First-principles data

GeSiTi6 in P-6m2 was studied in DFT-PBEsol, where its formation energy equals -0.5 eV per atom.
Within PBEsol+SOC, AgCu2FrSe2 in C2/m (remark: doubtful: it includes the strain energy of another functional's geometry) is found to have a formation energy of -0.4 eV per atom.